Calculations on a Sc(Si)-Si(C) pair in 4H-SiC (4H polytype, charge 0, spin 1/2, on the quasi-cubic site of C and the quasi-cubic site of Si, about C3v symmetry, nucleus: C with 4 Si at 1.87 to 1.90 Å, 3.22 Å from the atom with the most spin, mean of 3 alike) with HSE yield a ¹³C hyperfine A-tensor eigenvalue closest to zero of 8.96 MHz, a ¹³C hyperfine tensor eigenvalue with the second-largest absolute value of 9.32 MHz, a largest-magnitude principal value of the ¹³C hyperfine tensor of 19.4 MHz and a core polarisation term of the ¹³C isotropic HFCC of -3.45 MHz. Calculations on a Ge(C)-S(C) pair in cubic diamond (C) (charge -1, spin 1/2, about Cs symmetry, nucleus: C with 4 C at 1.53 to 1.55 Å, 2.36 Å from the atom with the most spin, mean of 2 alike) with HSE yield a ¹³C hyperfine A-tensor eigenvalue closest to zero of 24.7 MHz, a ¹³C hyperfine tensor eigenvalue with the second-largest absolute value of 24.9 MHz, a largest-magnitude principal value of the ¹³C hyperfine tensor of 28.5 MHz and a core polarisation term of the ¹³C isotropic HFCC of -0.34 MHz.